At the HSE06 hybrid DFT level, In$_2$Ag$_2$Te$_3$Se [Pc] shows an energy of mixing from AgInSe2 and AgInTe2 in the Pna21 structure of 4.247 meV/atom.